Computed values

crystal & symmetry & functional & result \\
\hline
orthorhombic Li$_{5}$BiS$_{4}$ & Immm & DFT (r2SCAN) & electron band mass 0.51 m₀ \\
monoclinic Gd$_{4}$Se$_{3}$S$_{4}$ & C2/m & r2SCAN+rVV10 shifted to the HSE06 gap & theoretical excess of the optical onset over the energy gap 0.30 eV; threshold energy for direct absorption of 10 per micrometer 3.27 eV; coefficient of direct absorption for 589 nm light 0.00 per μm; maximum theoretical PV efficiency for a 0.5-micrometer-thick absorber (direct absorption only) 5.0 % \\